- Hf₂ZrSeS₅, neutral Hf-on-Zr antisite defect (Hf(Zr)) in a sheet, supercell size: 36 atoms, reference: pure elements: PBEsol E_f 0.0 eV
- Cd₃Zn₃S₄Se₂ (P3m1), substitutional Bi on the Cd site (Bi(Cd)) (site 2 of 3), on 1 of 9 sublattice sites: LDA (remark: doubtful: it includes the strain energy of another functional's geometry) substitutional energy 2.2 eV
- 2H-SiC (P63mc), (10-10) surface, 21.4 Å film, hydrogen-capped: r²SCAN ionization potential 5.1 eV
- β-HfNI: PBE+D3(BJ) V/N 20 A^3/atom
- TaWS4 (Pmma): LDA (VWN) mean density of states in a window of roughly ±0.4 eV centred on EF 0.412 states/eV per atom
- RuIr (P6̄m2), neutral Ir-on-Ru antisite defect (Ir(Ru)), supercell of 36 atoms, under ruthenium-rich conditions: PBE (remark: doubtful: it includes the strain energy of another functional's geometry) E_f 0.2 eV
- Si₂CGe (010) (Cm), 5.1 Å thick layer: LDA mean density of states in a window of roughly ±0.2 eV centred on EF 0.402 states/eV per atom
- HfSiO₄ (010) (Cmmm), 6.6 Å thick layer: HSE06@PBE electron affinity χ 4.6 eV
- AlSb (110), 11.0 Å thick layer: PBE specific surface energy 0.5 J/m2
- CdHgSeTe (R3m): PBEsol lattice parameter along the a axis 4.465 Å, lattice parameter c 21.84 Å
- Te (0001) (P3₁21), 6.0 Å thick layer: PBEsol ionization potential 5.4 eV [experimental value: Te (P3121): ionisation energy = 4.9 eV (photoemission threshold)]
- Ta₂WMoP₄ (Amm2), substitutional O on the P site (O(P)) (next to 1 Mo, 4 Ta and 1 W), on 1 of 12 sublattice sites: PBEsol mean density of states in a window of roughly ±0.4 eV centred on EF 0.390 states/eV per atom
- MgCuAl2 (Cmcm), (001) surface, 7.0 Å film: LDA (remark: doubtful: it includes the strain energy of another functional's geometry) specific surface energy 1.6 J/m2
- In2Ga2PSbAs2 (C2): PBE V/N 27 A^3/atom
- ordered Mg₀.₅Zn₀.₅O (112̄0) (R3̄m), 6.0 Å thick layer: PBEsol mean nearest-neighbour (NN) spacing 2.000 Å, film thickness measured between the outermost atomic centers 4.438 Å, closest atom–atom distance 1.985 Å
- Zr6Co4GeSi5 (Cm): PBEsol mean density of states in a window of roughly ±0.4 eV centred on EF 0.760 states/eV per atom